We ran rev-vdW-DF2 on the step BF* + H* → HF* + B* on the (111) facet of Mo (remark: this method missed its lab check; only an estimate, as no saddle converged) and found that its E_act vs. separately adsorbed reactants is 1.57 eV.
When the surface step CHC(CH)O* + O* → CHC(C)O* + OH* on the (10-15) face of ruthenium is calculated with optB88-vdW//rev-vdW-DF2 (remark: the same calculation in rev-vdW-DF2 missed its lab check), the E_act vs. separately adsorbed reactants is 1.64 eV.